r²SCAN+D3(BJ)-ATM gives Ge substituting for As (site 1 of 2) in Ga4As3Sb [Pmm2] (1 in 12) a calculated widest band gap in the vicinity of the Fermi level of 0.541 eV and a calculated HOMO-LUMO energy gap ΔEHL of 0.000 eV. In the lab, GaAs0.75Sb0.25 (alloy, F-43m) shows a band gap of 1.08 eV (film, 300 K, photoemission).
r2SCAN predicts that tetragonal Ba₂Au₅As₃ [P4̄m2] has an average DOS within approximately ±0.4 eV of the Fermi level of 0.272 states/eV per atom.
PET-MAD-S 1.6 (machine-learned potential) gives trigonal La₂Pt₆Zn [P3̄m1] a lowest Γ-point phonon frequency excluding acoustic modes (imaginary reported as negative) of 59.57 1/cm.
PBEsol gives a neutral C self-interstitial (Cᵢ) in monoclinic Sn₂Ge₃C [Cm] (30-atom cell) an average DOS within approximately ±0.4 eV of the Fermi level of 0.203 states/eV per atom.
PBEsol gives neutral antisite Ti on the Ta sublattice (TiTa) (site 2 of 4) in orthorhombic Ta₅Ti₃C₈ [C222] (32-atom cell, from the pure elements) a formation energy E_f of -0.5 eV.
PBEsol+D3 gives a neutral Si-on-Ga antisite (4-fold site) in BaGa3Si [I4mm] (45-atom cell) an average DOS within approximately ±0.4 eV of the Fermi level of 0.312 states/eV per atom.
PBEsol gives Zn substituting for Co (site 1 of 2) in LaYCo2 [C2] (1 in 14) (remark: doubtful: it relaxed to a cell whose proportions differ from the given one's by over 8%) an energy of substitution of -0.3 eV.
HSE06 gives Mn2FeGe [F-43m] a net magnetic moment μ of 2.1 μB/atom.